Simulation summary

We ran MACE-MPA-0 (machine-learned potential) on a neutral nitrogen vacancy defect (site 3 of 3) in Zr₆CN₅ (P-3m1) (36-atom simulation cell, with respect to the elemental phases) and found that its energy of formation is 2.93 eV.

We ran DFT-PBEsol on a neutral iridium vacancy in fcc iridium (27-atom simulation cell, with respect to the elemental phases) (remark: doubtful) and found that its energy of formation is 2.37 eV. When Ir (Fm-3m) is measured, the vacancy formation energy is 1.97 eV.